When Li<sub>2</sub>PbGeS<sub>4</sub> (No. 121) (gap: own, wavelength: 193, period: 100, width: 30, height: 150) is calculated with r²SCAN+rVV10, with independent particles, the Re(ñ) of the film at 193 nm is 2.34 and the film k at 193 nm is 1.60. When weberite-type Ba<sub>2</sub>U<sub>2</sub>O<sub>7</sub> (gap: own, wavelength: 193, period: 100, width: 30, height: 150) is calculated with r²SCAN, with independent particles, the Re(ñ) of the film at 193 nm is 2.22 and the film k at 193 nm is 0.93.